Simulation summary

We ran DFT-r2SCAN on Ga3 Ir2 Sr4 (C2/m, no. 12) and found that its DOS at the Fermi level (SOC included) is 0.51 per eV per atom.

When Cu1 Pt3 Sc4 (Pm, no. 6) is calculated with DFT-r2SCAN, the DOS at the Fermi level (SOC included) is 0.55 per eV per atom and the cohesive energy with SOC is 5.48 eV atom⁻¹.